{"compound": "Rb₂TlScBr₆", "space_group": "#225", "method": "r2SCAN+rVV10", "ρ [g/cc]": 4.00, "energy relative to the most stable decomposition products [meV/atom]": 71, "energy of cohesion [eV atom⁻¹]": 3.45}
{"compound": "Ba₅Al₉", "space_group": "#166", "method": "DFT (r2SCAN)", "ρ [g/cc]": 3.94, "energy relative to the most stable decomposition products [meV/atom]": 21, "energy of cohesion [eV atom⁻¹]": 3.31, "D(EF) [per eV per atom]": 0.34}
{"compound": "Mn2Ni4GaSn", "space_group": "P4/mmm", "method": "DFT (r2SCAN)", "ρ [g/cc]": 8.64, "energy relative to the most stable decomposition products [meV/atom]": 15, "energy of cohesion [eV atom⁻¹]": 4.20, "D(EF) [per eV per atom]": 0.47}
{"compound": "Ca₂AgBiS₄", "space_group": "#11", "method": "DFT (r2SCAN)", "ρ [g/cc]": 4.77, "energy relative to the most stable decomposition products [meV/atom]": 19, "energy of cohesion [eV atom⁻¹]": 4.01}
{"compound": "rhombohedral PbZrO₃", "space_group": "#161", "measured": "PbZrO3 (Pbam): density 8.3 g/cm³", "method": "DFT (r2SCAN)", "ρ [g/cc]": 7.89, "energy relative to the most stable decomposition products [meV/atom]": 33, "energy of cohesion [eV atom⁻¹]": 6.12}
{"compound": "Ca5Mn4O10", "space_group": "P-1", "method": "r2SCAN+U", "ρ [g/cc]": 3.91}
{"compound": "KLi₆WO₆", "space_group": "#166", "method": "DFT (r2SCAN)", "ρ [g/cc]": 4.35, "energy relative to the most stable decomposition products [meV/atom]": 46, "energy of cohesion [eV atom⁻¹]": 4.64}
{"compound": "Li₂NiF₆", "space_group": "#136", "method": "r2SCAN+rVV10", "ρ [g/cc]": 3.56, "energy relative to the most stable decomposition products [meV/atom]": 9, "energy of cohesion [eV atom⁻¹]": 3.96}
{"compound": "vacancy-ordered double perovskite Rb₂PdCl₆", "method": "r2SCAN+rVV10", "ρ [g/cc]": 3.47, "energy relative to the most stable decomposition products [meV/atom]": -80, "energy of cohesion [eV atom⁻¹]": 3.05}
{"compound": "La3Cd2Al7", "space_group": "R-3m", "method": "DFT (r2SCAN)", "ρ [g/cc]": 5.24, "energy of cohesion [eV atom⁻¹]": 3.68, "D(EF) [per eV per atom]": 0.29}
{"compound": "LiOsGe", "space_group": "#62", "method": "DFT (r2SCAN)", "ρ [g/cc]": 9.53, "energy relative to the most stable decomposition products [meV/atom]": 140, "energy of cohesion [eV atom⁻¹]": 4.59, "D(EF) [per eV per atom]": 0.48}
{"compound": "Rb₂BaPuO₆", "space_group": "#148", "method": "DFT (r2SCAN)", "ρ [g/cc]": 5.73, "energy relative to the most stable decomposition products [meV/atom]": 78, "energy of cohesion [eV atom⁻¹]": 4.67}